First-principles data

Pt3Ni3GeSi2 in I-4m2 / DFT-PBEsol / average volume per atom 14 Å3/atom